We ran PBEsol on orthorhombic WAl (Cmmm, no. 65) (keeping the NbAl lattice) and found that its DOS near EF (about ±0.2 eV) is 0.705 states/eV per atom and its ⟨vF⟩ is 6.064 10⁵ m/s.
When Ga3Al2N3Sb2 (R3m) is calculated with PBE, the DOS near EF (about ±0.2 eV) is 0.202 states/eV per atom.
We ran r²SCAN+rVV10 on monoclinic HfTiNb₂N₄ (P2/m, no. 10) and found that its DOS near EF (about ±0.2 eV) is 0.395 states/eV per atom.
When tetragonal TaNb₂WRu₂ (P4mm, no. 99) ((110)-plane biaxial strain: -0.75%) is calculated with r2SCAN, the DOS near EF (about ±0.2 eV) is 0.778 states/eV per atom, the E_strained − E_unstrained is 2.283 meV atom⁻¹ and the avg. in-plane stress (+ = tension) is -2.889 GPa.